First-principles data

Q: What does hybrid DFT (HSE06) give for AsTaO₄ in Cm?
A: The calculated minimum direct band gap is 4.227 eV.

Q: What does DFT (LDA) give for Ga₃BP₄ in P4̄m2 (+0.75% biaxial strain in the (001) plane)?
A: The calculated minimum direct band gap is 0.507 eV.

Task: estimate the DFT (r2SCAN) result for KMg4SbBi2 in P4/mmm (+0.8% uniaxial strain along [001]).
Answer: calculated minimum direct band gap 1.204 eV

Task: estimate the DFT (r2SCAN) result for CdHgZn2Se4 in P-42m (+1.5% shear strain between [110] and [001]).
Answer: calculated minimum direct band gap 0.788 eV